Computed values

compound & system & theory & remark & Ge 2p XPS chemical shift relative to the defect-free host [eV] \\
\hline
Ge & substitutional S complexed with an interstitial H atom, at the measured lattice, charge +1, atom: Ge with 1 S at 2.39 Å and 3 Ge at 2.43 to 2.47 Å, 2.4 Å from the defect & HSE06 ΔSCF on r2SCAN geometries & such values missed their lab check; one k-point can split like atoms by about 0.3 eV & 0.81 \\